DFT results

We ran r2SCAN+rVV10 on a Hf atom (in C7H12HfNO; bonded to O, N and 5 C, and to 3 O of the surface) of the adsorbed product of the step O-Hf(C5H5)(NMe2)2* + H2O → O-Hf(C5H5)(NMe2)(OH)* + HNMe2 (earlier: HfCp(NMe2)3 binds at O-H and loses NMe2 as HNMe2) on hydroxylated (001) face of monoclinic-phase HfO2 bearing 7.6 bridging OH groups per square nanometer (surface coverage 0.95 nm⁻²) (remark: the product may have lower forms) and found that its bonded Hf–O distance is 2.15 Å, its bonded Hf–N distance is 2.40 Å, its minimum Hf–C bond length is 2.52 Å, its longest Hf–C bond length is 2.58 Å, its shortest adsorbate–surface Hf–O distance is 2.04 Å and its longest Hf–O bond length to the surface is 2.17 Å. We ran DFT-r2SCAN on an O atom (bonded to 2 Hf at 1.97 to 2.12 Å and 1 La at 2.25 Å; bonded to the added La; 4.4 Å into the monoclinic HfO2(010) from the electrode's outer plane) at La on Hf's site (2.8 Å into the monoclinic HfO2(010) from the electrode's outer plane) in a stack of TiN(001)/m-HfO2(010)/TiN(001) stack with 3.7 extra O atoms per nm² (remark: one small model of the interface) and found that its ground-state net Bader charge on the oxygen atom is -1.31 e and its number of extra electrons on the core-ionised atom in bands within approximately 1 eV of the Fermi level is 0.00.